Calculated properties

* YAl₂Si₂ (space group P3̄m1), (112̄0) facet, film thickness 4.2 Å: WC calculated band-gap energy 0.0 eV [lab value: bulk YAl2Si2 (CaAl2Si2 type, P-3m1): band gap 0 eV (a metal, no gap)]